First-principles data

Ti3Ni2Ga (P4/mmm) was studied in GGA-PBEsol, where its elastic constant C33 equals 206.2 GPa, its elastic constant C44 equals 63.70 GPa, its Poisson's ratio (Hill average) equals 0.363, its longitudinal speed of sound in a polycrystal equals 5.615 km/s, its transverse speed of sound in a polycrystal equals 2.605 km/s and its elastic Debye temperature equals 364.1 K.
Within GW (G₀W₀@r²SCAN), Sr2ZnAsSb (P21/m) is found to have a calculated band gap of 1.08 eV.
Within SevenNet-0 (machine-learned potential), CaH4O2Br2 (C2/m) (remark: without LO-TO splitting) is found to have a highest zone-center phonon of 3477 cm-1.
BaPbF6 (R-3) (+2.25% [1-100]/[0001] shear strain) was studied in PET-MAD-S 1.6 (machine-learned potential), where its energy relative to the unstrained cell equals 0.337 meV/atom and its shear stress equals 0.320 GPa.